We ran DFT-r2SCAN on MoNb2V3 in R-3m and found that its electronic DOS at the Fermi energy is 0.50 per eV per atom.

When ordered YAs0.5P0.5 in P4/mmm is calculated with DFT-r2SCAN, the Y 4d contribution to N(EF) in states per eV per Y atom is 0.074, the As 4s contribution to N(EF) in states per eV per As atom is 0.00, the As 4p contribution to N(EF) in states per eV per As atom is 0.070 and the P 3p contribution to N(EF) in states per eV per P atom is 0.064.

We ran r²SCAN shifted to the HSE06 gap+SOC on PbSe4ThTl2 in P2/m and found that its long-wavelength refractive index is 3.11, its ion-clamped dielectric constant is 9.68, its RI at 589 nm is 3.71, its optical birefringence (λ → ∞) is 0.062, its birefringence value (Δn) at λ = 589 nm is 0.143 and its energy at which direct absorption first reaches 1 per micrometre is 1.65 eV.

When CeTe6Tl3Y2 in C2/m is calculated with r²SCAN+rVV10, the yttrium electric field gradient (Vzz) is -0.33 ×10²¹ V/m² and the Y-site field-gradient asymmetry parameter is 0.73.

When F11OV3 in P21 is calculated with r²SCAN+U+rVV10, the hole effective mass along a is 4.2 m_e.

When BFeNO in Pmc21 is calculated with DFT-r2SCAN, the mean Fe Bader volume is 9.8 Å^3, the mean B Bader volume is 1.4 Å^3, the mean O Bader volume is 9.8 Å^3 and the mean N Bader volume is 11.2 Å^3.

We ran r²SCAN+U on GeKO5U in C2/c and found that its formation energy per atom is -2.71 eV atom⁻¹.

We ran r²SCAN+U on F8Fr3Mo in I-42m and found that its formation energy relative to the convex hull is 0.0 meV/atom, its density is 6.28 g/cc and its E_form (SOC) is -2.883 eV atom⁻¹.

When InNaP2Rb2 in Ibam is calculated with r²SCAN+SOC, the SOC-induced valence-band spin splitting is 0.00 meV, the linear spin-splitting coefficient for holes is 0.00 eV Å, the spin-orbit-induced spin splitting in the conduction band is 0.00 meV and the spin-splitting parameter α of the conduction band is 0.00 eV Å.

We ran DFT-r2SCAN on GeNi2Y5 in I4/mcm and found that its mean Y Bader volume is 18.7 Å^3, its mean Ni Bader volume is 26.9 Å^3 and its mean Ge Bader volume is 37.1 Å^3.

When FePt4Ag in P4/mmm is calculated with DFT-r2SCAN, the number of electrons in occupied 3d states per Fe atom is 6.5, the barycentre of the filled part of the Fe 3d band referenced to the Fermi energy is -3.56 eV, the number of electrons in occupied 5d states per Pt atom is 9.0, the barycentre of the filled part of the Pt 5d band referenced to the Fermi energy is -3.15 eV, the number of electrons in occupied 4d states per Ag atom is 9.8 and the barycentre of the filled part of the Ag 4d band referenced to the Fermi energy is -4.37 eV.

When Ta2MnRh in P4/mmm is calculated with DFT-r2SCAN, the average partial charge on tantalum by Bader partitioning is 0.65 e, the average partial charge on manganese by Bader partitioning is -0.17 e and the average partial charge on rhodium by Bader partitioning is -1.12 e.